Computed values

| Compound | Space group | Case | Theory | Mean atomic volume [Å³/atom] |
|---|---|---|---|---|
| Ag1 Al3 Co2 | P4/mmm, tetragonal | - | PET-OMat-S (machine-learned potential) | 13.3 |
| O4 Pb2 Ta1 | I4/mmm, tetragonal | under an applied pressure of 2 GPa | optB88-vdW | 15.4 |
| In3 La1 Ti2 | P4/mmm, tetragonal | - | r2SCAN meta-GGA | 23.0 |
| Al1 Co1 | P2₁3, cubic | - | SevenNet-l3i5 (machine-learned potential) | 12.3 |
| Ag1 Sc1 Te2 | P3̄m1, trigonal | - | BEEF-vdW | 27.5 |
| Cd1 Te7 Zn6 | R3m, rhombohedral | - | r2SCAN meta-GGA | 29.5 |
| Hf2 N1 | P3̄m1, trigonal | - | HSEsol | 15.2 |
| Ag2 Cu1 In1 | I4/mmm, tetragonal | - | MACE-MPA-0 (machine-learned potential) | 17.5 |
| ordered Rb₀.₂₅K₀.₅Na₀.₂₅Br | P2/m, monoclinic | (001)-plane biaxial strain: -1.5% | r2SCAN meta-GGA | 34.7 |
| In2 Mg1 P2 | P6₃/mmc, hexagonal | - | PET-OMat-S (machine-learned potential) | 23.4 |
| Au2 Cu2 Sb1 Sn1 | I4mm, tetragonal | - | MACE-MPA-0 (machine-learned potential) | 19.0 |
| Mg1 Rh2 Si1 | Fm3̄m, cubic | - | HSE12 | 13.0 |